{"compound": "BiAl2S4", "space_group": "No. 126", "method": "r2SCAN", "linear pressure coefficient of Eg [meV/GPa]": -1.9, "calculated dE_g/d ln V [eV]": 0.04, "calculated hydrostatic deformation potential of the lowest direct gap (dE/d ln V) [eV]": -0.14, "hydrostatic bulk modulus [GPa]": 23.6}
{"compound": "BaCu2HfSe4", "space_group": "No. 23", "method": "r²SCAN+rVV10", "linear pressure coefficient of Eg [meV/GPa]": -138, "calculated dE_g/d ln V [eV]": 4.39, "calculated hydrostatic deformation potential of the lowest direct gap (dE/d ln V) [eV]": 3.15, "hydrostatic bulk modulus [GPa]": 31.9}
{"compound": "Sr2ZrGeO6", "space_group": "No. 225", "method": "r2SCAN", "linear pressure coefficient of Eg [meV/GPa]": 18.5, "calculated dE_g/d ln V [eV]": -3.39, "calculated hydrostatic deformation potential of the lowest direct gap (dE/d ln V) [eV]": -3.39, "hydrostatic bulk modulus [GPa]": 184}
{"compound": "AgCoPO4", "space_group": "No. 2", "method": "r²SCAN+U", "linear pressure coefficient of Eg [meV/GPa]": 23.0, "calculated dE_g/d ln V [eV]": -1.80, "calculated hydrostatic deformation potential of the lowest direct gap (dE/d ln V) [eV]": -2.55, "logarithmic volume derivative of the magnetic moment": 0.04, "hydrostatic bulk modulus [GPa]": 78.3}
{"compound": "PdRuO4", "space_group": "No. 14", "method": "r2SCAN", "linear pressure coefficient of Eg [meV/GPa]": 19.3, "calculated dE_g/d ln V [eV]": -4.12, "calculated hydrostatic deformation potential of the lowest direct gap (dE/d ln V) [eV]": -4.01, "logarithmic volume derivative of the magnetic moment": 1.45, "hydrostatic bulk modulus [GPa]": 213}
{"compound": "NaFe(AsO4)F", "space_group": "No. 15", "method": "r²SCAN+U", "linear pressure coefficient of Eg [meV/GPa]": 10.0, "calculated dE_g/d ln V [eV]": -0.82, "calculated hydrostatic deformation potential of the lowest direct gap (dE/d ln V) [eV]": -0.73, "logarithmic volume derivative of the magnetic moment": 0.02, "hydrostatic bulk modulus [GPa]": 81.3}
{"compound": "Cu2GeSe3", "space_group": "No. 9", "method": "r2SCAN", "linear pressure coefficient of Eg [meV/GPa]": 1.0, "calculated dE_g/d ln V [eV]": -0.06, "calculated hydrostatic deformation potential of the lowest direct gap (dE/d ln V) [eV]": -0.16, "hydrostatic bulk modulus [GPa]": 67.5}
{"compound": "Na5Pr4Si4O16F", "space_group": "No. 82", "method": "r2SCAN", "remark": "4f levels left out", "linear pressure coefficient of Eg [meV/GPa]": 65.0, "calculated dE_g/d ln V [eV]": -6.27, "calculated hydrostatic deformation potential of the lowest direct gap (dE/d ln V) [eV]": -6.17, "hydrostatic bulk modulus [GPa]": 96.5}
{"compound": "W4PCl11", "space_group": "P1", "method": "r²SCAN+U+rVV10", "linear pressure coefficient of Eg [meV/GPa]": -121, "calculated dE_g/d ln V [eV]": 1.91, "calculated hydrostatic deformation potential of the lowest direct gap (dE/d ln V) [eV]": 1.82, "logarithmic volume derivative of the magnetic moment": 0.26, "hydrostatic bulk modulus [GPa]": 15.8}
{"compound": "SrCa2N2", "space_group": "No. 164", "method": "r2SCAN", "linear pressure coefficient of Eg [meV/GPa]": 80.4, "calculated dE_g/d ln V [eV]": -5.46, "calculated hydrostatic deformation potential of the lowest direct gap (dE/d ln V) [eV]": -0.22, "hydrostatic bulk modulus [GPa]": 68.0}
{"compound": "InCrO3", "space_group": "No. 62", "method": "r²SCAN+U", "linear pressure coefficient of Eg [meV/GPa]": 16.0, "calculated dE_g/d ln V [eV]": -3.35, "calculated hydrostatic deformation potential of the lowest direct gap (dE/d ln V) [eV]": -1.52, "logarithmic volume derivative of the magnetic moment": 0.21, "hydrostatic bulk modulus [GPa]": 210}
{"compound": "C14H34N4O4", "space_group": "P-1", "method": "r²SCAN+rVV10", "linear pressure coefficient of Eg [meV/GPa]": 18.9, "calculated dE_g/d ln V [eV]": -0.26, "calculated hydrostatic deformation potential of the lowest direct gap (dE/d ln V) [eV]": 0.07, "hydrostatic bulk modulus [GPa]": 13.8}
{"compound": "cavoite (CaV3O7)", "method": "r²SCAN+U", "linear pressure coefficient of Eg [meV/GPa]": -13.4, "calculated dE_g/d ln V [eV]": 0.56, "calculated hydrostatic deformation potential of the lowest direct gap (dE/d ln V) [eV]": 0.59, "logarithmic volume derivative of the magnetic moment": 0.13, "hydrostatic bulk modulus [GPa]": 42.0}
{"compound": "C16H8F4I2N4", "space_group": "P-1", "method": "r²SCAN+rVV10", "linear pressure coefficient of Eg [meV/GPa]": -138, "calculated dE_g/d ln V [eV]": 1.65, "calculated hydrostatic deformation potential of the lowest direct gap (dE/d ln V) [eV]": 1.64, "hydrostatic bulk modulus [GPa]": 12.0}
{"compound": "wurtzite MgS", "space_group": "P63mc", "method": "r2SCAN", "linear pressure coefficient of Eg [meV/GPa]": 84.2, "calculated dE_g/d ln V [eV]": -5.03, "calculated hydrostatic deformation potential of the lowest direct gap (dE/d ln V) [eV]": -5.03, "hydrostatic bulk modulus [GPa]": 59.7, "measured": "MgS (Fm-3m): bulk modulus 78.9 GPa"}
{"compound": "Sr2IrNbO6", "space_group": "No. 12", "method": "r2SCAN", "linear pressure coefficient of Eg [meV/GPa]": 11.5, "calculated dE_g/d ln V [eV]": -2.18, "calculated hydrostatic deformation potential of the lowest direct gap (dE/d ln V) [eV]": -1.98, "hydrostatic bulk modulus [GPa]": 189}
{"compound": "MgMnGe2O6", "space_group": "No. 15", "method": "r²SCAN+U", "linear pressure coefficient of Eg [meV/GPa]": -5.7, "calculated dE_g/d ln V [eV]": 0.68, "calculated hydrostatic deformation potential of the lowest direct gap (dE/d ln V) [eV]": 0.64, "logarithmic volume derivative of the magnetic moment": 0.03, "hydrostatic bulk modulus [GPa]": 118}
{"compound": "hexagonal HgO", "method": "r²SCAN+rVV10", "linear pressure coefficient of Eg [meV/GPa]": -68.1, "calculated dE_g/d ln V [eV]": 3.13, "calculated hydrostatic deformation potential of the lowest direct gap (dE/d ln V) [eV]": 2.58, "hydrostatic bulk modulus [GPa]": 46.0, "measured": "HgO (Pnma): bulk modulus 44 GPa"}
{"compound": "Sr2FeN2", "space_group": "No. 12", "method": "r2SCAN", "linear pressure coefficient of Eg [meV/GPa]": -6.2, "calculated dE_g/d ln V [eV]": 0.34, "calculated hydrostatic deformation potential of the lowest direct gap (dE/d ln V) [eV]": 1.20, "logarithmic volume derivative of the magnetic moment": 0.36, "hydrostatic bulk modulus [GPa]": 55.2}
{"compound": "H", "space_group": "P63/mmc", "method": "r²SCAN+rVV10", "linear pressure coefficient of Eg [meV/GPa]": -4497, "calculated dE_g/d ln V [eV]": 2.80, "calculated hydrostatic deformation potential of the lowest direct gap (dE/d ln V) [eV]": 2.16, "hydrostatic bulk modulus [GPa]": 0.6, "measured": "H2 (solid, P63/mmc): bulk modulus 0.2 GPa (measurement temperature between 1 and 300 K)"}
{"compound": "CaTa2O6", "space_group": "No. 136", "method": "r2SCAN", "linear pressure coefficient of Eg [meV/GPa]": 23.5, "calculated dE_g/d ln V [eV]": -4.46, "calculated hydrostatic deformation potential of the lowest direct gap (dE/d ln V) [eV]": -4.46, "hydrostatic bulk modulus [GPa]": 189}
{"compound": "Sr2NbMoO6", "space_group": "No. 12", "method": "r²SCAN+U", "linear pressure coefficient of Eg [meV/GPa]": -16.4, "calculated dE_g/d ln V [eV]": 2.77, "calculated hydrostatic deformation potential of the lowest direct gap (dE/d ln V) [eV]": 2.27, "logarithmic volume derivative of the magnetic moment": 0.26, "hydrostatic bulk modulus [GPa]": 169}
{"compound": "triclinic Ca5(AsO4)3F apatite", "method": "r2SCAN", "linear pressure coefficient of Eg [meV/GPa]": 46.2, "calculated dE_g/d ln V [eV]": -3.67, "calculated hydrostatic deformation potential of the lowest direct gap (dE/d ln V) [eV]": -3.25, "hydrostatic bulk modulus [GPa]": 79.4}
{"compound": "MnRe2O8", "space_group": "No. 12", "method": "r²SCAN+U+rVV10", "linear pressure coefficient of Eg [meV/GPa]": -155, "calculated dE_g/d ln V [eV]": 2.50, "calculated hydrostatic deformation potential of the lowest direct gap (dE/d ln V) [eV]": 2.50, "logarithmic volume derivative of the magnetic moment": 0.00, "hydrostatic bulk modulus [GPa]": 16.1}
{"compound": "Ba3As4O", "space_group": "No. 14", "method": "r²SCAN+rVV10", "linear pressure coefficient of Eg [meV/GPa]": 1.5, "calculated dE_g/d ln V [eV]": -0.05, "calculated hydrostatic deformation potential of the lowest direct gap (dE/d ln V) [eV]": -0.54, "hydrostatic bulk modulus [GPa]": 33.3}
{"compound": "SrAl2Se4", "space_group": "No. 66", "method": "r²SCAN+rVV10", "linear pressure coefficient of Eg [meV/GPa]": 4.3, "calculated dE_g/d ln V [eV]": -0.15, "hydrostatic bulk modulus [GPa]": 35.5}
{"compound": "C10H12Cl2CuO6", "space_group": "C2/c", "method": "r²SCAN+rVV10", "linear pressure coefficient of Eg [meV/GPa]": -134, "calculated dE_g/d ln V [eV]": 2.31, "calculated hydrostatic deformation potential of the lowest direct gap (dE/d ln V) [eV]": 2.31, "hydrostatic bulk modulus [GPa]": 17.2}
{"compound": "langasite-type Ba3Zn3(TeO6)(PO4)2", "method": "r2SCAN", "linear pressure coefficient of Eg [meV/GPa]": 45.1, "calculated dE_g/d ln V [eV]": -3.85, "calculated hydrostatic deformation potential of the lowest direct gap (dE/d ln V) [eV]": -4.08, "hydrostatic bulk modulus [GPa]": 85.3}
{"compound": "Mo2TeS3", "space_group": "No. 156", "method": "r²SCAN+rVV10", "linear pressure coefficient of Eg [meV/GPa]": -23.9, "calculated dE_g/d ln V [eV]": 0.97, "calculated hydrostatic deformation potential of the lowest direct gap (dE/d ln V) [eV]": -1.86, "hydrostatic bulk modulus [GPa]": 40.5}
{"compound": "spinel CdRh2O4", "method": "r2SCAN", "linear pressure coefficient of Eg [meV/GPa]": 9.5, "calculated dE_g/d ln V [eV]": -1.79, "calculated hydrostatic deformation potential of the lowest direct gap (dE/d ln V) [eV]": -1.81, "hydrostatic bulk modulus [GPa]": 189}
{"compound": "Ba2Zn2(PO4)2(TeO3)", "space_group": "P21/c", "method": "r2SCAN", "linear pressure coefficient of Eg [meV/GPa]": 33.3, "calculated dE_g/d ln V [eV]": -1.75, "calculated hydrostatic deformation potential of the lowest direct gap (dE/d ln V) [eV]": -2.45, "hydrostatic bulk modulus [GPa]": 52.5}
{"compound": "SrInAlS4", "space_group": "Cmcm", "method": "r²SCAN+rVV10", "linear pressure coefficient of Eg [meV/GPa]": 39.9, "calculated dE_g/d ln V [eV]": -2.14, "calculated hydrostatic deformation potential of the lowest direct gap (dE/d ln V) [eV]": -2.14, "hydrostatic bulk modulus [GPa]": 53.8}